HSE06 predicts that potassium pentaselenide (K2Se5) (C2/m, monoclinic) has a computed band gap of 1.58 eV.
HSE06 gives PuGe (Pnma, orthorhombic) a computed band gap of 0.00 eV.
rVV10 predicts that Si6H16O4P2 (P-1, triclinic) has a wavenumber of the lowest-lying optical phonon at the Brillouin zone centre (negative if imaginary) of 36.96 cm^-1.
PET-OMat-S (machine-learned potential) gives dicobalt boride (Co2B) (I4/mcm, tetragonal) (-1.2% biaxial strain in the (001) plane) a strain energy per atom of 3.456 meV per atom and a mean in-plane stress σ_∥ (positive = tensile) of -5.477 GPa.
r2SCAN predicts that Sc4Pt3Zn (P4/mmm, tetragonal) (-0.8% biaxial strain in the (001) plane) (remark: doubtful) has a strain energy per atom of 1.751 meV per atom.
PBEsol predicts that lanthanum yttrium oxide (LaYO3) (R-3, rhombohedral) (+1.5% biaxial strain in the (11-20) plane) has a mean atomic volume of 15.9 A^3/atom.
MACE-MPA-0 (machine-learned potential) gives B2PAs (R3m, rhombohedral) (-1.2% biaxial strain in the (10-10) plane) a mean atomic volume of 12.6 A^3/atom.
PBEsol predicts that LiLa2FeO6 (R-3, rhombohedral) (-0.75% uniaxial strain along [0001]) (remark: not the ground state) has a hole conductivity effective mass (directional harmonic mean) of 1.136 m₀, a largest on-site spin moment of 2.277 μ_B, a strain energy per atom of 0.444 meV per atom and a uniaxial stress (+ tensile, − compressive) of -1.554 GPa.
r2SCAN predicts that ScInAl2O6 (Cm, monoclinic) has a theoretical density of 4.839 g/cm³, an average nearest-neighbor distance ⟨d_NN⟩ of 1.918 Å, a unit-cell edge length a of 11.06 Å, a b-axis length of 3.019 Å, a lattice constant c of 6.590 Å and a ∠(a, c) of the conventional cell of 104.9 °.
HSE06 predicts that Ta2WVTe8 (P3m1, trigonal) has a computed band gap of 0.00 eV.
PBEsol gives ordered ZrNbTa2Si0.5Ge1.5 (I4mm, tetragonal) (-0.8% uniaxial strain along [001]) a DOS near E_F (about ±0.4 eV) of 0.470 states/eV per atom, a strain energy per atom of 1.216 meV per atom and a uniaxial stress (+ tensile, − compressive) of -2.689 GPa.
MS0 predicts that PbTaO3 (Pm-3m, cubic) has a DOS near E_F (about ±0.4 eV) of 0.392 states/eV per atom.
r2SCAN gives Hf2Nb3MoN6 (Amm2, orthorhombic) a computed band gap of 0.00 eV.
MS-PBEl gives In4Al3P6As (R3m, rhombohedral) a computed E_g (direct) of 1.518 eV.
PBEsol gives TiZr2CrN4 (R3m, rhombohedral) a formation energy of -1.53 eV/atom.
PBEsol predicts that oxide argyrodite Li6PO5Br (+0.5% biaxial strain in the (001) plane) has a strain energy per atom of 0.074 meV per atom and a mean in-plane stress σ_∥ (positive = tensile) of 0.555 GPa.
PBEsol gives Zr5Ge3 (P63/mcm) (+2% biaxial strain in the (0001) plane) a mean atomic volume of 19.9 A^3/atom.
WC gives La4Pd3Rh (P-1, triclinic) (+2% biaxial strain in the (001) plane) a DOS near E_F (about ±0.4 eV) of 0.717 states/eV per atom.
BLYP gives ordered Ge2.5Si2.5C (Cm, monoclinic) (+2.4% uniaxial strain along [010]) a DOS near E_F (about ±0.4 eV) of 0.108 states/eV per atom.
r2SCAN gives Pb7Se3Te4 (R-3m, rhombohedral) (-1.6% uniaxial strain along [0001]) a unit-cell edge length a of 4.538 Å, a lattice constant c of 76.06 Å, a theoretical density of 8.071 g/cm³, an average nearest-neighbor distance ⟨d_NN⟩ of 3.157 Å, a shortest Se nearest-neighbour distance of 3.108 Å and a maximum first-shell Se–neighbour separation r_max of 3.111 Å.
PBEsol predicts that TaWGe (P-62m, hexagonal) has a mean atomic volume of 15.7 A^3/atom.
PBEsol predicts that Fe5Al6 (Immm, orthorhombic) (-0.5% biaxial strain in the (010) plane) has a mean atomic volume of 12.6 A^3/atom.
MACE-MPA-0 (machine-learned potential) gives Mn2NbVO8 (P2/m) a Hill shear modulus of 70.13 GPa, a Young's modulus (Voigt–Reuss–Hill average) of 181.5 GPa, a Voigt-Reuss-Hill Poisson ratio ν_VRH of 0.294, a polycrystalline longitudinal sound velocity of 7.186 km/s, an aggregate shear-wave velocity V_S of 3.881 km/s and a θ_D from the mean sound velocity of 574.0 K.
r²SCAN+D3(BJ)-ATM predicts that ZrVNbSb (I4/mmm, tetragonal) has a formation energy of -0.20 eV/atom.